- cubic Si27As4 (space group I-43m), wavelength: 850, thickness: 600, diameter: 5, bias: 1.2, gap: HSE06, bands: hse06: HSE06, with r2SCAN's spin-orbit correction theoretical photodiode band gap 1.03 eV
- rhombohedral InGeSe3 (space group R-3), wavelength: 470, thickness: 400, diameter: 20, bias: 0.8, gap: HSE06, bands: semilocal: HSE06, with r2SCAN's spin-orbit correction theoretical photodiode band gap 1.41 eV
- tetragonal ZnBeO2 (space group P4_12_12), wavelength: 193, thickness: 1200, diameter: 40, bias: 3, gap: HSE06, bands: semilocal, electron mobility: 186: HSE06, without spin-orbit coupling (remark: with an input set by hand) theoretical photodiode band gap 4.62 eV
- monoclinic TlCa2SbO6 (space group P2_1/c), wavelength: 266, thickness: 1000, diameter: 30, bias: 2, gap: HSE06, bands: semilocal: HSE06, with r2SCAN's spin-orbit correction theoretical photodiode band gap 2.78 eV